DFT results

crystal & space group & method & result \\
\hline
KLiBa2Ag2Po2Te4 & Pmmn, #59 & r2SCAN+rVV10 & energy width ΔE of the transparent range above the lowest plasmon resonance 0.00 eV; width of the photon-energy range with indefinite permittivity 1.43 eV; chroma √(a*² + b*²) 30; CIE L* 52; a* (+ red, − green) 30; color coordinate b* 0.0 \\
CaMgCoH6 & F-43m, #216 & r2SCAN & energy width ΔE of the transparent range above the lowest plasmon resonance 0.00 eV; chroma √(a*² + b*²) 25; CIE L* 39; a* (+ red, − green) 3; color coordinate b* -25; minimum plasma energy over polarizations 1.01 eV \\